Computed values

| Crystal | System | Theory | Remark | Result |
|---|---|---|---|---|
| W (110), bare | reaction Ru(tmm)(CO)3 → C7H5O3Ru* + H* (by C-H scission; Ru(tmm)(CO)3 = tricarbonyl(trimethylenemethane)ruthenium) at a full inhibitor layer of ethanol (bound by EtOH → C2H5O* + ½ H2; 6.7 per nm²), less one molecule per cell,, simulation cell cross-section 1.48 nm² | optB88-vdW//r²SCAN+rVV10 | not checked against measurements; other bonds change too; the inhibitors move aside, over an unknown barrier; the reference layer relaxed to a lower form | ETS − E(separated reactants) 0.63 eV; barrier height measured from the adsorbed state 1.04 eV; ΔETS, inhibited minus uninhibited surface, each at its best site 5.21 eV; reaction energy with the products still adsorbed, referenced to the separated reactants 0.28 eV |
| pristine TiN(100) | reaction MoCl5 → MoCl4* + Cl* at a full inhibitor layer of methanethiol (bound by MeSH → CH3S* + ½ H2; 6.2 per nm²), less one molecule per cell,, simulation cell cross-section 1.78 nm² | optB88-vdW//r²SCAN+rVV10 | not checked against measurements; the top may be a constrained point on the way into the layer | ETS − E(separated reactants) -1.28 eV; ΔETS, inhibited minus uninhibited surface, each at its best site 3.79 eV |
| amorphous SiO2 with 4.1 OH per nm² | reaction O-[C5H13O2Si]* + HfCl4 → O-HfCl3* + [C5H13O2Si]Cl at a full inhibitor layer of trimethoxy(propyl)silane (bound by Si(nPr)(OMe)3 + H* → SiC5H13O2* + CH4O; 2.8 per nm²), 1.45 nm² cell | r²SCAN+rVV10 | not checked against measurements; one patch of a glass that a learned potential made; the slab has a lower form | ETS − E(separated reactants) 1.79 eV; barrier height measured from the adsorbed state 2.73 eV; E(separated products) − E(separated reactants) -0.13 eV |
| NiSi(010) (bare, space group Pnma, shortest axis b) | reaction Ru(tmm)(CO)3 → Ru(tmm)(CO)2* + CO* (with further changes of bonds; Ru(tmm)(CO)3 = tricarbonyl(trimethylenemethane)ruthenium), simulation cell cross-section 1.13 nm² | optB88-vdW//r²SCAN+rVV10 | r2SCAN+rVV10 missed its lab check on barriers; the slab has a lower form | ETS − E(separated reactants) -1.14 eV |
| hydrogenated amorphous silicon carbide (SiC:H) with 42% H (modelled as Si40C44H60) | reaction Si-H + H2O → Si-OH + H2 of one molecule with one Si-H bond, at one 1.49 Å bond picked for a low transition state, with the attacked Si bonded to H at 1.49, C at 1.86, C at 1.90 and C at 1.92 Å, and the leaving H to 1 Si | r²SCAN on r²SCAN+rVV10 geometries | barely checked against measurements; the glass is a bond-switching model; probably about 0.2 eV too low, to judge by coupled cluster on molecules | transition-state energy relative to the gas-phase molecule and pristine glass 1.39 eV; activation energy relative to the molecule's lowest-energy state next to the bond 1.63 eV |
| amorphous Al2O3 with 7.2 OH per nm² | reaction O-H* + MoCl5 → O-MoCl4* + HCl at a full inhibitor layer of butylphosphonic acid (bound by BuPO3H2 + OH* → PC4H10O3* + H2O; 5.4 per nm²), less one molecule per cell,, 1.11 nm² cell | r²SCAN+rVV10 | not checked against measurements; from a constrained structure, not a true saddle; one patch of a glass that a learned potential made; the reference layer relaxed to a lower form; the slab has a lower form; the true top may be higher | ETS − E(separated reactants) 1.19 eV; barrier height measured from the adsorbed state 2.71 eV; ΔETS, inhibited minus uninhibited surface, each at its best site 2.50 eV |
| amorphous SiO2 containing one OH for every six silicon atoms (simulated as Si36O75H6) | reaction Si-OH + H2O → Si-OH + H2O of one molecule with one Si-OH bond, at a 1.61 Å scissile bond chosen as representative, where the attacked silicon has 4 O ligands and the leaving oxygen binds 1 H and 1 Si at 127° to the bond | r²SCAN+rVV10 | barely checked against measurements; the glass is a bond-switching model; probably about 0.2 eV too low, to judge by coupled cluster on molecules | transition-state energy relative to the gas-phase molecule and pristine glass 0.93 eV; activation energy relative to the molecule's lowest-energy state next to the bond 1.49 eV |
| NH2/NH-terminated amorphous Si3N4 (4.3 NH2/nm², 4.3 NH/nm²) | reaction Mo(CO)6 → Mo(CO)5* + CO at a full inhibitor layer of CF3COOH (bound by CF3COOH + NH2* → C2O2F3* + NH3; 3.4 per nm²), less one molecule per cell,, simulation cell cross-section 1.16 nm² | rev-vdW-DF2//r²SCAN+rVV10 | not checked against measurements; its edge-sharing tetrahedra may be unusually reactive; one patch of a glass that a learned potential made; the slab has a lower form | ETS − E(separated reactants) 0.95 eV; barrier height measured from the adsorbed state 1.48 eV; ΔETS, inhibited minus uninhibited surface, each at its best site 0.29 eV; reaction energy with the products still adsorbed, referenced to the separated reactants 0.32 eV; E(separated products) − E(separated reactants) 0.44 eV |
| a-HfO2 with a surface OH coverage of 6.7 per nm² | reaction MoO2Cl2 → MoO2Cl* + Cl* at a full inhibitor layer of butylphosphonic acid (bound by BuPO3H2 + OH* → PC4H10O3* + H2O; 3.3 per nm²), simulation cell cross-section 1.19 nm² | r²SCAN+rVV10 | not checked against measurements; an unconfirmed saddle; one patch of a glass that a learned potential made | ETS − E(separated reactants) -0.10 eV; barrier height measured from the adsorbed state 0.66 eV; ΔETS, inhibited minus uninhibited surface, each at its best site 1.64 eV |
| Cu (111), bare | reaction [C6H4N3]* + HfCp(NMe2)3 → NMe2* + [C6H4N3]Hf(C5H5)(NMe2)2* (HfCp(NMe2)3 = (cyclopentadienyl)tris(dimethylamido)hafnium) at a full inhibitor layer of benzotriazole (bound by benzotriazole → C6H4N3* + ½ H2; 4.7 per nm²), simulation cell cross-section 1.48 nm² | optB88-vdW//r²SCAN+rVV10 | not checked against measurements; a structure isn't fully relaxed; a surface atom is drawn up, over an unknown barrier; from a constrained structure, not a true saddle | ETS − E(separated reactants) 5.85 eV; barrier height measured from the adsorbed state 6.67 eV |
| amorphous SiBCN with 8% H (modelled as Si28B24N54C8H10) | reaction Si-C + HBr → Si-Br + H-C of one molecule with one Si-C bond, at one 1.93 Å bond picked for a low transition state, with the attacked Si bonded to 3 N and 1 C, and the leaving C to 2 B and 2 Si at angles of 95°, 112° and 129° to the bond | r²SCAN on r²SCAN+rVV10 geometries | barely checked against measurements; the glass is a bond-switching model; this glass's gap and easiest reactions may be those of defects; probably about 0.2 eV too low, to judge by coupled cluster on molecules | transition-state energy relative to the gas-phase molecule and pristine glass 1.40 eV; activation energy relative to the molecule's lowest-energy state next to the bond 1.59 eV |
| hydroxylated m-ZrO2(-111) slab carrying 4.5 bridging OH per nm² | reaction O-H* + Hf(NMe2)4 → O-Hf(NMe2)3* + HNMe2 (Hf(NMe2)4 = tetrakis(dimethylamido)hafnium) at a full inhibitor layer of acetic acid (bound by AcOH + OH* → C2H3O2* + H2O; 4.5 per nm²), less one molecule per cell,, simulation cell cross-section 1.33 nm² | r²SCAN+rVV10 | not checked against measurements; from a constrained structure, not a true saddle | ETS − E(separated reactants) -1.12 eV; ΔETS, inhibited minus uninhibited surface, each at its best site 1.35 eV |
| Mo (110), bare | reaction Ru(tmm)(CO)3 → Ru(tmm)(CO)2* + CO* (Ru(tmm)(CO)3 = tricarbonyl(trimethylenemethane)ruthenium) at a full inhibitor layer of aniline (bound by aniline → C6H6N* + ½ H2; 2.6 per nm²), less one molecule per cell,, simulation cell cross-section 1.54 nm² | rev-vdW-DF2//r²SCAN+rVV10 | not checked against measurements; from a constrained structure, not a true saddle | ETS − E(separated reactants) -3.22 eV; barrier height measured from the adsorbed state 1.53 eV; ΔETS, inhibited minus uninhibited surface, each at its best site 1.53 eV |
| hydroxylated ZnO (wurtzite) (0001), 5.6 bridging OH/nm^2 | reaction O-H* + WF6 → O-WF5* + HF (first ligand exchange), periodic surface cell, 1.08 nm² | RPBE//r²SCAN+rVV10 | r2SCAN+rVV10 missed its lab check on barriers; a higher saddle may lie on the way; the polar slab has an unscreened field | saddle-point energy relative to the separated reactants 0.31 eV; reverse barrier height with respect to the products in their adsorbed state 1.13 eV |
| AlN(0001), with NH2 on three in four of the top Al atoms and NH3 on the rest | reaction N-H* + Mo(NtBu)2(NMe2)2 → N-Mo(NtBu)2(NMe2)* + HNMe2 (Mo(NtBu)2(NMe2)2 = bis(tert-butylimido)bis(dimethylamido)molybdenum), 1.00 nm² cell | r²SCAN+rVV10 | this method missed its lab check on barriers; a lower path may exist; the polar slab has an unscreened field | ETS − E(separated reactants) 0.24 eV |
| Ru (0001), bare | reaction [C5H14NSi]* + Ta(NMe2)5 → NMe2* + [C5H14NSi]Ta(NMe2)4* (Ta(NMe2)5 = pentakis(dimethylamido)tantalum) at a full inhibitor layer of (dimethylamino)trimethylsilane (bound by SiMe3(NMe2) → SiC5H14N* + ½ H2; 1.9 per nm²), less one molecule per cell,, simulation cell cross-section 1.57 nm² | rev-vdW-DF2//r²SCAN+rVV10 | not checked against measurements; from a constrained structure, not a true saddle | ETS − E(separated reactants) 2.37 eV; barrier height measured from the adsorbed state 3.54 eV |